{"compound": "diffusion of the pair of substitutional Cl and a vacancy on N sites along the Σ7 (21-30) twin boundary in WC-type TaN", "method": "DFT (r2SCAN)", "remark": "not checked against measurements; not relaxed in its magnetic state", "defect segregation energy, E_seg, from the TaN bulk to the boundary (negative for attraction) [eV]": -5.40}